{"formula": "HfRhP", "sg": "P-62m", "xc": "MACE-MPA-0 (machine-learned potential)", "C44 [GPa]": 90.22, "VRH Poisson's ratio": 0.322, "longitudinal sound velocity v_l (polycrystalline) [km/s]": 5.020, "polycrystalline shear wave velocity [km/s]": 2.574, "Debye temperature from elastic constants [K]": 346.7}
{"formula": "Zr5CN4", "sg": "P-6m2", "xc": "MACE-MPA-0 (machine-learned potential)", "C44 [GPa]": 30.95, "VRH Poisson's ratio": 0.343}
{"formula": "Fe4Pt5", "sg": "I4/mmm", "xc": "EAM (force field)", "remark": "doubtful: the cell is unstable against strain in DFT", "C44 [GPa]": 92.22, "VRH Poisson's ratio": 0.372, "longitudinal sound velocity v_l (polycrystalline) [km/s]": 4.217, "polycrystalline shear wave velocity [km/s]": 1.905, "Debye temperature from elastic constants [K]": 271.8}
{"formula": "Sc2AgSn", "sg": "Fm-3m", "xc": "DFT-PBEsol", "C44 [GPa]": 56.96, "VRH Poisson's ratio": 0.342}
{"formula": "Hf2ZrC2", "sg": "R-3m", "xc": "PET-OMAD-S (machine-learned potential)", "C44 [GPa]": 83.26, "VRH Poisson's ratio": 0.237, "longitudinal sound velocity v_l (polycrystalline) [km/s]": 5.291, "polycrystalline shear wave velocity [km/s]": 3.107, "Debye temperature from elastic constants [K]": 416.9}
{"formula": "MnFe2Co", "sg": "I4/mmm", "xc": "MACE-MPA-0 (machine-learned potential)", "C44 [GPa]": 110.6, "VRH Poisson's ratio": 0.223, "longitudinal sound velocity v_l (polycrystalline) [km/s]": 4.905, "polycrystalline shear wave velocity [km/s]": 2.929, "Debye temperature from elastic constants [K]": 432.8}
{"formula": "Ti5Rh3", "sg": "P4/mmm", "xc": "PET-OMat-S (machine-learned potential)", "C44 [GPa]": 73.90, "VRH Poisson's ratio": 0.351, "longitudinal sound velocity v_l (polycrystalline) [km/s]": 5.543, "polycrystalline shear wave velocity [km/s]": 2.654, "Debye temperature from elastic constants [K]": 357.5}
{"formula": "Mg2Pb3", "sg": "R-3m", "xc": "PET-OMat-S (machine-learned potential)", "C44 [GPa]": 5.06, "VRH Poisson's ratio": 0.405, "longitudinal sound velocity v_l (polycrystalline) [km/s]": 2.458, "polycrystalline shear wave velocity [km/s]": 0.981, "Debye temperature from elastic constants [K]": 108.7}
{"formula": "Mg2Sc2Ag3", "sg": "R-3m", "xc": "PET-MAD-S 1.6 (machine-learned potential)", "C44 [GPa]": 15.10, "VRH Poisson's ratio": 0.390, "longitudinal sound velocity v_l (polycrystalline) [km/s]": 3.714, "polycrystalline shear wave velocity [km/s]": 1.576, "Debye temperature from elastic constants [K]": 193.4}
{"formula": "TiTa2Mo3", "sg": "P4/mmm", "xc": "EAM (force field)", "C44 [GPa]": 99.53, "VRH Poisson's ratio": 0.316, "longitudinal sound velocity v_l (polycrystalline) [km/s]": 5.242, "polycrystalline shear wave velocity [km/s]": 2.721, "Debye temperature from elastic constants [K]": 355.5}
{"formula": "Cu7Co", "sg": "Fm-3m", "xc": "DFT-PBEsol", "remark": "not the ground state", "C44 [GPa]": 98.63, "maximum site-projected spin moment [μ_B]": 1.017, "VRH Poisson's ratio": 0.337, "longitudinal sound velocity v_l (polycrystalline) [km/s]": 5.235, "polycrystalline shear wave velocity [km/s]": 2.594, "Debye temperature from elastic constants [K]": 387.6}
{"formula": "double half-Heusler Ti2Ni2InSb", "xc": "PET-OMat-S (machine-learned potential)", "C44 [GPa]": 59.89, "VRH Poisson's ratio": 0.276, "longitudinal sound velocity v_l (polycrystalline) [km/s]": 5.343, "polycrystalline shear wave velocity [km/s]": 2.971, "Debye temperature from elastic constants [K]": 379.4}
{"formula": "Ti4WV3C4", "sg": "R3m", "xc": "PET-OMAD-S (machine-learned potential)", "remark": "doubtful: the cell is unstable against strain in DFT", "C44 [GPa]": 31.68, "VRH Poisson's ratio": 0.406, "longitudinal sound velocity v_l (polycrystalline) [km/s]": 5.724, "polycrystalline shear wave velocity [km/s]": 2.279, "Debye temperature from elastic constants [K]": 336.3}
{"formula": "Ga3AlN3Sb", "sg": "R3m", "xc": "PET-OMat-S (machine-learned potential)", "C44 [GPa]": 48.16, "VRH Poisson's ratio": 0.290, "longitudinal sound velocity v_l (polycrystalline) [km/s]": 5.739, "polycrystalline shear wave velocity [km/s]": 3.122, "Debye temperature from elastic constants [K]": 417.9}
{"formula": "Ti4RuPd", "sg": "P4/mmm", "xc": "HISS", "C44 [GPa]": 94.03, "VRH Poisson's ratio": 0.272, "longitudinal sound velocity v_l (polycrystalline) [km/s]": 6.497, "polycrystalline shear wave velocity [km/s]": 3.636, "Debye temperature from elastic constants [K]": 485.2}
{"formula": "Nb6As5P", "sg": "P-62m", "xc": "MACE-MPA-0 (machine-learned potential)", "C44 [GPa]": 140.0, "VRH Poisson's ratio": 0.235, "longitudinal sound velocity v_l (polycrystalline) [km/s]": 6.272, "polycrystalline shear wave velocity [km/s]": 3.692, "Debye temperature from elastic constants [K]": 472.2}